amorphous SiO₂ surface with OH at an areal density of 4.1 nm⁻², O atom (in Cl2HOSi; bonded to H and Si; donating an H bond to O) of the adsorbed product of the step O-SiCl3* + H2O → O-SiCl2(OH)* + HCl (earlier: SiCl4 binds at O-H and loses Cl as HCl), coverage 0.69 per nm² by HSE06 ΔSCF on r²SCAN+rVV10 geometries (remark: its lab check passed, but had no case like this; one small patch, and a learned potential made the glass; the surface is metastable, as it has a lower form; the product may have lower forms) -> core-level O 1s binding energy (from the vacuum level of the adsorbate-free surface, calibrated to one measured line) 538.30 eV, core-level O 1s binding-energy shift (relative to the substrate's own line) 0.13 eV
bare CoSi2(111), ending in a Si-Co-Si trilayer, O atom (bonded to H and C, and to Si of the surface) of intact adsorbed MeOH, coverage 0.91 per nm² by RPBE ΔSCF on r²SCAN+rVV10 geometries (remark: its lab check passed, but had no case like this) -> core-level O 1s binding energy (from the Fermi level, calibrated to one measured line) 534.16 eV
bare RuAl(110) surface, O atom (in C2CoNO3; bonded to N) of reacted Co(CO)3(NO) (split into C2CoNO3 (on Al and Ru) and CO (on Ru)), coverage 1.00 per nm² by RPBE ΔSCF on r²SCAN+rVV10 geometries (remark: its lab check passed, but had no case like this; other products may be lower) -> core-level O 1s binding energy (from the Fermi level, calibrated to one measured line) 531.07 eV
TiN(001)/amorphous HfO₂/TiN(001), O atom (bonded to 3 Hf at 2.15 to 2.21 Å and 1 Ti at 2.21 Å; 2.2 Å into the amorphous HfO2 from the electrode's outer plane) in a stack by r²SCAN ΔSCF (remark: atoms' shifts narrowly missed their lab check; one small model of the interface; the stack has a lower, rebuilt form; the oxide's binding energies are probably too high) -> core-level O 1s binding energy (from the Fermi level, calibrated to one measured line) 531.47 eV
pristine α-Al₂O₃(0001), surface O atom (bonded to H and 3 Al; 0.1 Å below the adsorbate-free surface's top heavy atom) beside reacted H2Se (split into HSe (on Al) and H (on O)), coverage 0.73 per nm² by r²SCAN ΔSCF on r²SCAN+rVV10 geometries (remark: its lab check passed, but had no case like this; other products may be lower) -> core-level O 1s binding energy (from the vacuum level of the adsorbate-free surface, calibrated to one measured line) 537.80 eV, core-level O 1s binding-energy shift (relative to the substrate's own line) 2.46 eV, initial-state part of the O 1s shift (relative to the substrate's own line) 1.81 eV, final-state (screening) part of the O 1s shift (relative to the substrate's own line) 0.65 eV
OH-terminated m-HfO₂(1̄11) (terminal OH: 2.3 nm⁻², bridging OH: 2.3 nm⁻²), surface O atom (bonded to 3 Hf, and to Hf of the adsorbate; 1.2 Å below the adsorbate-free surface's top heavy atom) beside the adsorbed product of the step O-Hf(C5H5)(NMe2)2* + H2O → O-Hf(C5H5)(NMe2)(OH)* + HNMe2 (earlier: HfCp(NMe2)3 binds at O-H and loses NMe2 as HNMe2), coverage 0.76 per nm² by PBEsol ΔSCF on r²SCAN+rVV10 geometries (remark: its lab check passed, but had no case like this; the product may have lower forms) -> core-level O 1s binding energy (from the vacuum level of the adsorbate-free surface, calibrated to one measured line) 535.31 eV, core-level O 1s binding-energy shift (relative to the substrate's own line) -0.04 eV
Si₀.₅Ge₀.₅(100)-(2×1) slab whose dimer atoms each carry one H, O atom (in O2; bonded to O, and to Si of the surface) of reacted O3 (split into O (on Si) and O2 (on Ge and Si)), coverage 0.82 per nm² by HSE06 ΔSCF on r²SCAN+rVV10 geometries (remark: one random arrangement of the alloy; other products may be lower; less sure, as electrons probably drifted into a level that the hole pulls down) -> core-level O 1s binding energy (from the vacuum level of the adsorbate-free surface, calibrated to one measured line) 537.00 eV
p(2×1)-O/Mo(110) (0.5 ML, threefold hollow), O atom (bonded to C, and to 2 Mo of the surface) of intact adsorbed butanal, coverage 0.89 per nm² by RPBE ΔSCF on r²SCAN+rVV10 geometries (remark: its lab check passed, but had no case like this) -> core-level O 1s binding energy (from the Fermi level, calibrated to one measured line) 531.18 eV
pristine anatase TiO₂(101), surface O atom (bonded to H and 2 Ti; donating an H bond to Br; level with the adsorbate-free surface's top heavy atom) beside reacted HBr (split into Br (on Ti) and H (on O)), coverage 0.86 per nm² by PBEsol ΔSCF on r²SCAN+rVV10 geometries (remark: its lab check passed, but had no case like this; other products may be lower) -> core-level O 1s binding energy (from the vacuum level of the adsorbate-free surface, calibrated to one measured line) 537.12 eV, core-level O 1s binding-energy shift (relative to the substrate's own line) 1.45 eV
pristine Ru(0001), O atom (in ClMoO2; bonded to Mo, and to Ru of the surface; one of 2 alike) of the adsorbed product of the step MoO2Cl2 → MoO2Cl* + Cl*, coverage 0.99 per nm² by PBEsol ΔSCF on r²SCAN+rVV10 geometries (remark: its lab check passed, but had no case like this; the product may have lower forms) -> core-level O 1s binding energy (from the Fermi level, calibrated to one measured line) 530.20 eV
amorphous InGaZnO4 with 6.9 OH per nm², surface O atom (bonded to Ga, and to Si of the adsorbate; 0.4 Å below the adsorbate-free surface's top heavy atom; one of 2 alike) beside the adsorbed product of the step O-H* + O-SiMe2(NMe2)* → (O)2SiMe2* + HNMe2 (earlier: SiMe2(NMe2)2 binds at O-H and loses NMe2 as HNMe2), coverage 0.86 per nm² by HSE06 ΔSCF on r²SCAN+rVV10 geometries (remark: its lab check passed, but had no case like this; one small patch, and a learned potential made the glass; the surface is metastable, as it has a lower form; the product may have lower forms) -> core-level O 1s binding energy (from the vacuum level of the adsorbate-free surface, calibrated to one measured line) 535.39 eV, core-level O 1s binding-energy shift (relative to the substrate's own line) 0.86 eV
clean (1̄11)-oriented monoclinic ZrO₂ surface, surface O atom (bonded to H and 2 Zr; 0.1 Å above the adsorbate-free surface's top heavy atom) beside reacted H2S (split into SH (on Zr) and H (on O)), coverage 0.75 per nm² by HSE06 ΔSCF on r²SCAN+rVV10 geometries (remark: its lab check passed, but had no case like this; other products may be lower) -> core-level O 1s binding energy (from the vacuum level of the adsorbate-free surface, calibrated to one measured line) 536.67 eV, core-level O 1s binding-energy shift (relative to the substrate's own line) 1.49 eV